{"compound": "Y4HfZr3O14", "space_group": "R-3m", "system": "+1.5% biaxial strain in the (0001) plane", "method": "PBE0@PBE", "computed band gap [eV]": 5.48}